First-principles data

Al2TeSe2 [I4_1md, no. 109], V_{Te}, in the growth that favours it most
functional: r²SCAN+rVV10 with HSE06 band edges
remark: further charges may be stable
midgap formation energy: 1.92 eV

HgCd2S3 [Cc, no. 9], Er_{Hg}, in the growth that favours it most
functional: r²SCAN+rVV10 with HSE06 band edges
defect formation energy at the valence band maximum (q = +1): -0.14 eV
defect formation energy at the valence band maximum (q = 0): 1.37 eV

(310)-oriented Mg4Ni surface [I4/m, no. 87], Mg termination above Mg
functional: r²SCAN
E_surf: 0.93 J/m2

V0.5Al1.5O3 [R-3c, no. 167], random solid solution
functional: r²SCAN+U
volume per atom: 8.9 Å³ per atom

BiGaTeO6 [P312, no. 149], Ga_{Bi}, in the growth that favours it most
functional: r²SCAN with HSE06 band edges
defect formation energy at the valence band maximum (q = 0): 2.61 eV
defect formation energy at the valence band maximum (q = -1): 5.35 eV

sapphire (Al2O3), Ge_{Al}
functional: r²SCAN with HSE06 band edges
luminescence band width at 300 K for capture of a hole by the defect with charge -1: 0.83 eV

In3S4 [Fd-3m], (100) surface, ending in 2 S over 2 In and, on the other side, ending in In over 2 S
functional: r²SCAN
average surface formation energy: 0.26 J/m2
mean surface stress (f_xx + f_yy)/2 (tension positive): 1.4 N/m

BiScO3 [R3c], interstitial H
functional: HSE
transition level ε(-/+) measured from the VBM: 3.32 eV
transition level ε(-/+) measured down from the CBM: 0.97 eV

(011)-oriented LuZn2 surface [Imma, no. 74], Zn termination above Lu
functional: r²SCAN
work function: 3.61 eV

(010)-oriented FeGaAl surface [Pmmm, no. 47], a half-occupied layer of Ga termination above FeAl
functional: r²SCAN
shift of the outer Ga atoms toward the vacuum, relative to the slab midplane: 0.16 Å

(021)-oriented Mn3B surface [Cmcm, no. 63], Mn termination above MnB
functional: r²SCAN
local magnetic moment of the topmost Mn atoms: 3.89 Bohr magnetons

t-LaVO4, self-trapped hole (STH)
functional: r²SCAN
polaron self-trapping energy: 0.40 eV
trap level above the valence band edge: 0.99 eV
strain energy of the distorted lattice: 0.59 eV

SrAu2S2 [I4_1/amd, no. 141], V_{S}, in the growth that favours it most
functional: r²SCAN+rVV10 with HSE06 band edges
midgap formation energy: 1.80 eV

(010)-oriented Nd3Ni2Sn7 surface [Cmmm, no. 65], a half-occupied layer of NdSn termination above 2 Sn
functional: r²SCAN
E_surf: 0.97 J/m2

Pb2ZrTiO6 [R3m], interstitial Ni
functional: r²SCAN with HSE06 band edges
remark: further charges may be stable
transition level ε(0/+) measured from the VBM: 3.15 eV
transition level ε(0/+) measured down from the CBM: 0.73 eV

BaAl2Te4 [P4/nbm], (210) surface, ending in BaTe (out of BaAl2Te2) over Te, Al2Te (out of BaAl2Te2) and Te, from the bulk band edges
functional: HSE
VBM depth below vacuum: 4.71 eV

AgInTeSe [Cc, no. 9], Fe_{In}, in the growth that favours it most
functional: r²SCAN+rVV10 with HSE06 band edges
defect formation energy at the valence band maximum (q = 0): 0.49 eV
defect formation energy at the valence band maximum (q = -1): 1.26 eV
defect formation energy at the valence band maximum (q = -2): 3.12 eV

Cs2C2O4 [P2_1/c, no. 14], self-trapped hole (STH)
functional: r²SCAN
polaron self-trapping energy: 1.31 eV
trap level above the valence band edge: 3.02 eV
strain energy of the distorted lattice: 1.71 eV
hopping energy barrier E_hop: 0.53 eV

Cu2BeSiS4 [I-42m], (001) surface, ending in half a plane of Cu over 2 S, from the bulk band edges
functional: HSE
VBM depth below vacuum: 5.00 eV

LaAs2 [P21/c], As vacancy, site 4e at 0.46 0.15 0.67, in the growth that favours it most
functional: r²SCAN+rVV10 with HSE06 band edges
remark: further charges may be stable
midgap formation energy: 1.89 eV

(100)-oriented Sr2CaBN3 surface [P4/mmm, no. 123], a half-occupied layer of Sr2N termination above CaBN2, from the bulk band edges
functional: r²SCAN
remark: The ionisation energy lies outside the usual range, so it may be wrong
conduction band minimum below the vacuum level: 0.14 eV

Nb3TeI7 [P3m1, no. 156], V_{Nb}, in equilibrium with the phases into which the crystal would decompose
functional: r²SCAN+rVV10 with HSE06 band edges
remark: further charges may be stable
defect formation energy at the valence band maximum (q = -1): 3.24 eV
defect formation energy at the valence band maximum (q = -2): 4.55 eV

GaAl3N4 [Cm], N vacancy, site 2a at 0.44 0 0.76
functional: HSE
transition level ε(-/0) measured from the VBM: 4.21 eV
transition level ε(-/0) measured down from the CBM: 0.68 eV

(1-10)-oriented Ag3SbF12 surface [P-1, no. 2], F termination above F and F, from the bulk band edges
functional: r²SCAN
VBM depth below vacuum: 8.18 eV